Computed values

amorphous In-Ga-Zn oxide (In:Ga:Zn = 4:2:3), In atom (bonded to 6 O; 3.80 Å from the defect) at an O vacancy holding one H (charge +1; as H on metal; the missing O was bonded to 2 In and 1 Zn; nearest metals In at 2.0 Å, Zn at 2.1 Å, In at 2.1 Å, Ga at 3.5 Å and In at 3.5 Å) by r2SCAN (remark: not checked against measurements; a learned potential made the glass; without the cell's charged background, about 0.2 eV higher per unit of positive charge; with the core hole its sign may differ) => initial-state ΔBE(In 1s) vs. the In mean in the defect-free film 0.14 eV, In 1s BE shift (initial state only, same atom, defective minus pristine) 0.08 eV
amorphous-phase InGaZnO4, In atom (neighbours O at 2.11, 2.15, 2.21 and 2.37 Å; H at 1.73 Å; nearest metal Zn at 3.06 Å; 1.73 Å from the defect) at interstitial H (charge -1; as H on metal; nearest metals In at 1.7 Å, Ga at 2.4 Å, In at 2.6 Å, In at 3.1 Å and In at 3.2 Å) by r2SCAN (remark: not checked against measurements; a learned potential made the glass; usually not the lowest form at this charge; without the cell's charged background, about 0.2 eV higher per unit of positive charge; with the core hole its sign may differ) => initial-state ΔBE(In 1s) vs. the In mean in the defect-free film 0.02 eV, In 1s BE shift (initial state only, same atom, defective minus pristine) -0.38 eV
amorphous mixed oxide of indium, gallium and zinc in the atomic proportions 2:1:1, In atom (bonded to 6 O; 3.94 Å from the defect) at an O vacancy holding one H (charge +1; as H on metal; the missing O was bonded to 2 Ga and 1 Zn; nearest metals Ga at 1.9 Å, Zn at 1.9 Å, Ga at 2.4 Å, Ga at 2.4 Å and Ga at 3.4 Å) by r2SCAN (remark: not checked against measurements; a learned potential made the glass; without the cell's charged background, about 0.2 eV higher per unit of positive charge; with the core hole its sign may differ) => initial-state ΔBE(In 1s) vs. the In mean in the defect-free film 0.30 eV, In 1s BE shift (initial state only, same atom, defective minus pristine) 0.05 eV
amorphous mixed oxide of indium, gallium and zinc in the atomic proportions 5:1:6, In atom (bonded to 5 O; 2.94 Å from the defect) at interstitial H (charge -1; as a hydroxyl; nearest metals In at 2.2 Å, Zn at 2.4 Å, Zn at 2.5 Å, In at 2.5 Å and In at 2.9 Å) by r2SCAN (remark: not checked against measurements; a learned potential made the glass; metals trap two of the electrons, and in HSE06 such forms are almost never as stable as charge +1; includes a lasting rearrangement of the glass; without the cell's charged background, about 0.2 eV higher per unit of positive charge; with the core hole its sign may differ) => initial-state ΔBE(In 1s) vs. the In mean in the defect-free film 0.07 eV, In 1s BE shift (initial state only, same atom, defective minus pristine) 0.08 eV